First-principles data

Crystal & Symmetry & System & Functional & Hole eff. mass (directional harmonic avg.) [mₑ] \\
\hline
KLiSn4Br10 & I422 & on the lattice of KLiSn4I10 & DFT (r2SCAN) & 2.020 \\